Calculated properties

formula & space group & method & volume [Å³/atom] \\
\hline
tetragonal Co2TlAs2 & I4/mmm, #139 & GGA-PBEsol & 18.3 \\
monoclinic Cd2Sn2As3P & C2, #5 & r2SCAN+rVV10 & 27.2 \\